| Formula | Symmetry | Method | Result |
|---|---|---|---|
| KCu<sub>4</sub>S<sub>3</sub> | P4/mmm, No. 123 | r2SCAN | interband ε2 (0.5 eV) 7.0; interband ε2 (0.75 eV) 2.0; interband ε2 (1 eV) 2.4; interband ε2 (1.25 eV) 1.8; interband ε2 (1.5 eV) 2.8; interband ε2 (2 eV) 1.0 |
| Cu<sub>12</sub>ZnAl<sub>3</sub> | P4/mmm, No. 123 | r2SCAN | interband ε2 (0.5 eV) 53; interband ε2 (0.75 eV) 15; interband ε2 (1 eV) 6.3; interband ε2 (1.25 eV) 3.6; interband ε2 (1.5 eV) 2.3; interband ε2 (2 eV) 1.7 |
| La<sub>2</sub>IrAuGa | P2<sub>1</sub>/m, No. 11 | r2SCAN | interband ε2 (3 eV) 14; interband ε2 (5 eV) 8.7 |
| Ca<sub>2</sub>Cu<sub>4</sub>AlSi<sub>3</sub> | P-4m2, No. 115 | r2SCAN | interband ε2 (3 eV) 11; interband ε2 (5 eV) 7.3 |